Calculated properties

Compound  Method  Transition-state C–H bond length for the bond being broken [Å]  Magnitude of the imaginary frequency at the transition state in the rigid-slab approximation [cm⁻¹]  net atomic Bader charges summed over the adsorbate in the transition state [e]  Zero-point energy contribution to the forward activation barrier [eV]
loss of one H atom from adsorbed CH3C(C)CH2 to the surface, forming CH3C(C)CH* and H*, on Al-terminated Al3Ti(110)  rev-vdW-DF2  1.61  1136  -2.89  -0.23